DFT results

orthorhombic BeMgC4 (Cmmm) by r2SCAN+rVV10 (remark: doubtful: the cell and its end members may not have kept one structure) → ΔH_mix relative to MgC2 (P42/mnm) and BeC2 (P42/mnm) -0.355 meV/atom
orthorhombic BeMg3C8 (Immm) by DFT-HSE06 (remark: doubtful: it includes the strain energy of another functional's geometry) → ΔH_mix relative to MgC2 (P42/mnm) and BeC2 (P42/mnm) 72.86 meV/atom